Simulation summary

Formula, Case, Functional, Remark, "Binding energy with respect to a gas-phase CH3 radical, positive when bound, with charge q = 0 before and after [eV]", Binding energy (positive if bound) relative to a free CH3 radical (Fermi level at the VBM of 4H-SiC) [eV], Binding energy (positive if bound) relative to a free CH3 radical (Fermi level at mid-gap of 4H-SiC) [eV], Binding energy (positive if bound) relative to a free CH3 radical (Fermi level at the CBM of 4H-SiC) [eV]
O dangling bond (backed by one Si) with added CH3 near the interface of SiO2 on the polar faces of 4H-SiC, "d = 3.3 Å into a-SiO2 from interface 1, 4H-SiC(0001) Si face / a-SiO2", HISS, "one site in one model; the site was built around H, so may be tight; a lower structure may be missing; not checked against measurements", 3.30, 5.34, 2.99, 1.15